{"compound": "Ba4CaCu2O6(CO3)", "space_group": "Amm2, No. 38", "method": "r2SCAN shifted to the HSE06 gap", "remark": "Its Cu is formally divalent, but has no moment here. Opposed spins weren't tried, and may lie lower and have a far wider gap, so this state and its values may be false", "refractive index at long wavelengths": 1.93, "electronic permittivity": 3.72, "refractive index at 589 nm": 2.00, "birefringence at long wavelengths": 0.099, "birefringence at 589 nm": 0.134, "onset of direct absorption at 1 per μm [eV]": 2.45}
{"compound": "Rb2Mo3O9(SeO3)", "space_group": "P6_3, No. 173", "method": "r2SCAN shifted to the HSE06 gap", "refractive index at long wavelengths": 2.07, "electronic permittivity": 4.30, "refractive index at 589 nm": 2.15, "birefringence at long wavelengths": 0.047, "birefringence at 589 nm": 0.061, "Abbe number": 18}
{"compound": "Ca3BN3", "space_group": "P4/mmm, No. 123", "method": "r2SCAN shifted to the HSE06 gap", "refractive index at long wavelengths": 2.20, "electronic permittivity": 4.85, "refractive index at 589 nm": 2.40, "birefringence at long wavelengths": 0.414, "birefringence at 589 nm": 0.496, "onset of direct absorption at 1 per μm [eV]": 2.25}
{"compound": "LaPmBr5", "space_group": "P2_1/m, No. 11", "method": "r2SCAN+rVV10 shifted to the HSE06 gap", "refractive index at long wavelengths": 2.35, "electronic permittivity": 5.54, "refractive index at 589 nm": 2.23, "birefringence at long wavelengths": 0.374, "birefringence at 589 nm": 0.284, "onset of direct absorption at 1 per μm [eV]": 1.10}